Computed values

We ran HSE06 hybrid DFT on palladium disulfide (#58) and found that its density of states within about 0.2 eV of the Fermi level is 0.359 states/eV per atom.

When TaW7 (#12) is calculated with EAM (force field), the volume is 16.1 Å³ per atom.

When CH4N2O (#62) is calculated with r2SCAN+D3(BJ)-ATM+SOC, the calculated smallest direct gap is 5.789 eV.

When manganese distannide (#123) is calculated with r2SCAN meta-GGA (remark: not the ground state; doubtful), the shear modulus (Hill average) is 15.86 GPa, the Young's modulus (Hill average) is 43.08 GPa, the elastic constant C11 is 74.91 GPa, the elastic constant C12 is 30.82 GPa, the elastic constant C13 is 40.94 GPa and the elastic constant C33 is 85.49 GPa.

When Nb2Cr3Fe (#166) is calculated with optPBE-vdW, the calculated band gap is 0.00 eV.

When Ba2TlNbO6 (R-3) (+0.8% uniaxial strain along [0001]) is calculated with HSE06 hybrid DFT, the mean transverse strain is -0.225 %.

When HfRuRhIn (#215) (+3% biaxial strain in the (111) plane) is calculated with DFT (PBEsol), the energy relative to the unstrained cell is 32.63 meV/atom and the mean in-plane stress, positive in tension is 10.37 GPa.

We ran HSE06 hybrid DFT on V3Ag2 (I4/mmm) (on the lattice of Ti3Ag2) and found that its elastic constant C33 is 64.36 GPa, its elastic constant C44 is 28.26 GPa, its Poisson's ratio (Hill average) is 0.246, its longitudinal speed of sound in a polycrystal is 3.568 km/s, its transverse speed of sound in a polycrystal is 2.071 km/s and its elastic Debye temperature is 265.9 K.

When ZnPbO3 (R32) is calculated with r2SCAN meta-GGA, the elastic constant C33 is 200.5 GPa, the elastic constant C44 is 40.69 GPa, the Poisson's ratio (Hill average) is 0.361, the longitudinal speed of sound in a polycrystal is 4.986 km/s, the transverse speed of sound in a polycrystal is 2.328 km/s and the elastic Debye temperature is 337.7 K.

When NaScS2 (#194) is calculated with revM06, the calculated smallest direct gap is 5.162 eV.

We ran evGW0@PBEsol on Cs2PdHgBr6 (#139) (-3% uniaxial strain along [100]) and found that its calculated band gap is 2.47 eV.

We ran PET-MAD-S 1.6 (machine-learned potential) on SrGeF (R-3m) (remark: without LO-TO splitting) and found that its highest zone-center phonon is 285 cm⁻¹.

When Mg4LaZn (#51) is calculated with HSE06 hybrid DFT, the density of states within about 0.4 eV of the Fermi level is 0.394 states/eV per atom.

We ran WC on Cs3SF (#221) (remark: without LO-TO splitting) and found that its highest zone-center phonon is 205 cm⁻¹.

When Sn3GaN (#63) is calculated with r2SCAN meta-GGA, the volume is 20.7 Å³ per atom.

We ran EAM (force field) on Ti6AgAu (#200) and found that its volume is 18.4 Å³ per atom.